formula	space group	theory	crystallographic density Dx [g/cc]	energy above the convex hull of competing phases [meV atom⁻¹]
triclinic H2SeO2Cl2	P1, no. 1	r2SCAN+D4	2.50	35